Calculated properties

Calculations on (SCl2F)(BF4) in Cm with r2SCAN+D4 yield a V/N of 16.9 Å^3/atom.
With r²SCAN, we obtain for Sr2SiS4 in P21/m a V/N of 24.6 Å^3/atom.
Calculations on CuMnF4 in I4/mcm with r2SCAN+U yield a V/N of 11.3 Å^3/atom.
Calculations on AgFeF4 in R3 with r²SCAN yield a V/N of 13.3 Å^3/atom.